Calculated properties

Zr2Pt2Bi (P4/mbm) by r2SCAN -> unscreened plasma energy of free electrons 4.33 eV, least unscreened plasma energy over polarisations 3.69 eV, lowest plasmon 15.28 eV, plasmonic quality −ε1/ε2 at 633 nm 0.06, sunlight absorbed by an opaque piece 37 %, daylight through a 10 nm film 20 %
cubic Mg3Sb (Pm-3m) by r2SCAN -> unscreened plasma energy of free electrons 6.63 eV, lowest plasmon 13.05 eV, plasmonic quality −ε1/ε2 at 633 nm 1.0, sunlight absorbed by an opaque piece 31 %, daylight through a 10 nm film 29 %, mean interband ε2 from 800 to 2500 nm 34
hexagonal Pb3Zr5Ge (P63/mcm) by r2SCAN -> unscreened plasma energy of free electrons 2.74 eV, least unscreened plasma energy over polarisations 2.22 eV, lowest plasmon 16.11 eV, sunlight absorbed by an opaque piece 49 %, daylight through a 10 nm film 25 %, width of hyperbolic range 0.00 eV
Mg4Ni2In3 (C2/m) by r2SCAN -> unscreened plasma energy of free electrons 4.85 eV, least unscreened plasma energy over polarisations 3.93 eV, lowest plasmon 12.37 eV, plasmonic quality −ε1/ε2 at 633 nm 0.20, sunlight absorbed by an opaque piece 34 %, daylight through a 10 nm film 20 %